DFT results

1. Zr2IBr5 (space group Amm2): r2SCAN+rVV10 mean Bader basin volume (Zr) 14.2 Å³, mean Bader basin volume (I) 44.8 Å³, mean Bader basin volume (Br) 36.9 Å³
2. rubidium aluminum hydride Rb₃Al₂H₉ (space group P6₃/mmc): r²SCAN mean Bader basin volume (Rb) 27.9 Å³, mean Bader basin volume (Al) 4.6 Å³, mean Bader basin volume (H) 13.9 Å³
3. La₆CN₂ (space group C2/m): r2SCAN+rVV10 mean Bader basin volume (La) 31.7 Å³, mean Bader basin volume (C) 17.8 Å³, mean Bader basin volume (N) 15.0 Å³
4. barium sulfide Ba₂S (space group P4/nmm): r2SCAN+rVV10 mean Bader basin volume (Ba) 46.3 Å³, mean Bader basin volume (S) 37.5 Å³